Calculated properties

Within r²SCAN, TlSr2OsO6 [P1] is found to have a Tl 6s PDOS per atom integrated over occupied states of 1.7, an occupied Tl 6s band centre relative to the VBM of -4.17 eV, a Tl 6p PDOS per atom integrated over occupied states of 0.7, an occupied Tl 6p band centre relative to the VBM of -3.75 eV, an Os 5d PDOS per atom integrated over occupied states of 4.9 and an occupied Os 5d band centre relative to the VBM of -6.09 eV.